DFT results

- amorphous form of InGaZnO4, O atom (bonded to 1 In, 1 Ga and 2 Zn; 2.97 Å from the defect) at an O vacancy holding one H (charge +1; as H on metal; the missing O was bonded to 1 Ga and 2 Zn; nearest metals Ga at 1.7 Å, Zn at 2.2 Å, Zn at 2.3 Å, Ga at 3.2 Å and Ga at 3.4 Å): DFT (r2SCAN) (remark: not checked against measurements; a learned potential made the glass; without the cell's charged background, about 0.2 eV higher per unit of positive charge; with the core hole its sign may differ) initial-state O 1s binding-energy shift (relative to its element's mean in the defect-free film) 0.05 eV, initial-state O 1s binding-energy shift (relative to the same atom without the defect) 0.05 eV
- α-cristobalite SiO2(101) with 2.4 OSiMe3 and 2.4 OH per nm², C atom (in C5H8O2; bonded to 2 C and O) of reacted acetylacetone (enol) (turned into C6H11O2 (with CH3 from the slab, on Si)), coverage 0.61 per nm²: PBEsol ΔSCF on r2SCAN+rVV10 geometries (remark: not checked against measurements; one of several forms of this termination; other products may be lower) core-level C 1s binding-energy shift (relative to C bonded to O and 2 C in gaseous Hacac, 1.25, 1.43 and 1.50 Å from its heavy neighbours) -2.15 eV